Computed values

## MnCuNaTeSe [P3m1, no. 156], superlattice period 1 + 1
SCAN results
net magnetic moment: 1.00 μB/atom

## CoIrGe [P4/nmm, no. 129]
r²SCAN results
remark: doubtful: the cells may be in different spin or electronic states, so their differences needn't come from the stated change
net magnetic moment: 0.61 μB/atom

## AlCuCoRu [P4mm, no. 99]
PBEsol+SOC results
net magnetic moment: 0.39 μB/atom

## Zr2Mn2GaGeC2 [P3m1], 2 + 2 superlattice
MS1 results
net magnetic moment: 0.35 μB/atom

## Ru<sub>2</sub>Mn<sub>2</sub>ScLuSi<sub>4</sub> [C222, no. 21]
HSE06 results
net magnetic moment: 0.58 μB/atom

## Fe3CoPd2 [P2/m]
r²SCAN results
net magnetic moment: 1.89 μB/atom

## Bi<sub>2</sub>EuSrBa [P2/m, no. 10], superlattice period 1 + 1
r²SCAN+SOC results
net magnetic moment: 1.39 μB/atom

## TiHoGe [P4/nmm, no. 129]
PBEsol results
net magnetic moment: 1.20 μB/atom